Simulation summary

Formula	Symmetry	Method	Remark	Result
Ag2GeMgS4	P-42m	DFT-PBEsol	doubtful	hole mass (harmonic mean over directions) 1.476 m_e
HfS7SeSn3	P3m1	mTASK	-	hole mass (harmonic mean over directions) 0.588 m_e
CaCd2Na2Te4	C2/m	PBEsol+D3	-	hole mass (harmonic mean over directions) 0.436 m_e
ordered Sc0.5In0.5N	R-3m	DFT (LDA)	-	hole mass (harmonic mean over directions) 0.407 m_e
Ag3CuS2	R-3m	DFT-r2SCAN	-	hole mass (harmonic mean over directions) 0.548 m_e; elastic constant C11 64.73 GPa; elastic constant C12 64.75 GPa; elastic constant C13 43.84 GPa; elastic constant C33 50.05 GPa
AsBaIn	P3m1	DFT (LDA)	-	hole mass (harmonic mean over directions) 0.212 m_e
BrCaNSr	R-3m	DFT (LDA)	doubtful	hole mass (harmonic mean over directions) 2.016 m_e
As8GeMg4Sn3	P1	DFT (LDA)	-	hole mass (harmonic mean over directions) 0.141 m_e
YScSb2O8	I-4m2	DFT-r2SCAN	-	hole mass (harmonic mean over directions) 1.733 m_e; highest zone-centre vibration of the computed cell 850.8 cm⁻¹
BiLi2Mg2Sb	P4mm	DFT-r2SCAN	-	hole mass (harmonic mean over directions) 0.314 m_e
O6Ra2SnZr	Fm-3m	DFT-PBEsol	doubtful	hole mass (harmonic mean over directions) 1.268 m_e
MgSe3Zn2	Imm2	DFT-PBEsol	-	hole mass (harmonic mean over directions) 0.301 m_e; shear modulus (Hill average) 22.42 GPa; Young's modulus (Hill average) 59.64 GPa; Poisson's ratio (Hill average) 0.330; longitudinal speed of sound in a polycrystal 4.380 km/s
SrPbAlNbO6	F-43m	DFT-PBEsol	doubtful	hole mass (harmonic mean over directions) 0.932 m_e
Ba2AlTaO6	Fm-3m	r²SCAN+D3(BJ)-ATM	doubtful	hole mass (harmonic mean over directions) 1.226 m_e
B5N3P2	Imm2	mBEEF	-	hole mass (harmonic mean over directions) 0.363 m_e; median energy of the optical transitions 8.149 eV
BaPbS4Sr2	P2/m	DFT-r2SCAN	-	hole mass (harmonic mean over directions) 0.807 m_e
SrCu2SiSSe3	P1	DFT-r2SCAN	-	hole mass (harmonic mean over directions) 0.902 m_e
NbO4Sc	Pnc2	DFT-PBEsol	doubtful	hole mass (harmonic mean over directions) 2.771 m_e
Al3As2In3P4	P3m1	DFT-r2SCAN	-	hole mass (harmonic mean over directions) 0.281 m_e; shear modulus (Hill average) 39.65 GPa; Young's modulus (Hill average) 101.0 GPa; elastic constant C11 134.2 GPa; elastic constant C12 47.57 GPa
Li2YAlO4	I-42m	DFT-PBEsol	-	hole mass (harmonic mean over directions) 2.167 m_e; shear modulus (Hill average) 50.54 GPa; Young's modulus (Hill average) 132.2 GPa; elastic constant C11 307.8 GPa; elastic constant C12 82.08 GPa
Ba2S6SnTi	R-3	DFT-PBEsol	-	hole mass (harmonic mean over directions) 0.449 m_e; shear modulus (Hill average) 21.79 GPa; Young's modulus (Hill average) 59.23 GPa; highest zone-centre vibration of the computed cell 371.6 cm⁻¹; Poisson's ratio (Hill average) 0.359; longitudinal speed of sound in a polycrystal 4.674 km/s
Mg2LaZnP3	P63/mmc	WC	-	hole mass (harmonic mean over directions) 0.256 m_e
ordered In0.25Al0.75Te	P63mc	rVV10	-	hole mass (harmonic mean over directions) 0.232 m_e; shear modulus (Hill average) 14.29 GPa; Young's modulus (Hill average) 36.12 GPa; elastic constant C11 62.62 GPa; elastic constant C12 19.09 GPa
BrCl3CsOV	P1	DFT-PBEsol	doubtful	hole mass (harmonic mean over directions) 2.702 m_e